Formula	Space group	Case	Method	Remark	Result
ordered SrHf₀.₅Ti₀.₅O₃	#38	biaxially strained by -2.4% in the (010) plane, cell otherwise fixed	GGA-PBEsol	doubtful	energy relative to the unstrained cell 19.75 meV/atom
PbCdSeTe	#160	+2.4% (101̄0) biaxial strain	GGA-PBE	-	volume 30.0 Å³/atom
rutile-type calcium bromide	-	-	PBE+D3(BJ)	without LO-TO splitting	highest zone-center phonon 206 cm-1
Ga₃AlNSb₃	#156	-	SevenNet-l3i5 (machine-learned potential)	-	volume 25.1 Å³/atom